Simulation summary

optB88-vdW predicts that FeGaO₃ (R32, No. 155) (+2.4% (112̄0) biaxial strain, out-of-plane dimension fixed) (remark: not the ground state; doubtful: the gap is so narrow that the bands may be crossed or inverted) has a theoretical band gap Eg of 0.09 eV. Experiment gives unstrained FeGaO3 (Pna21) a band gap of 2.7 eV (approximate value, photocatalyst sample). SevenNet-l3i5 (machine-learned potential) gives Hf₂SrBaO₆ (Fm3̄m, No. 225) a polycrystalline shear modulus in the Voigt-Reuss-Hill approximation of 97.90 GPa, a VRH-averaged elastic modulus E of 244.2 GPa, an elastic tensor component C11 of 322.6 GPa, an elastic tensor component C12 of 80.03 GPa, an elastic tensor component C44 of 84.81 GPa and a polycrystalline Poisson's ratio ν (Hill average) of 0.247. DFT-PBEsol gives pyrite-type CdSe₂ a ΔHf of -0.32 eV per atom. PBE+D3(BJ) gives HfTiCl8 (P2) (+3% uniaxial strain along [001], other dimensions held) (remark: without LO-TO splitting) an ω_max(Γ) of 440 cm⁻¹.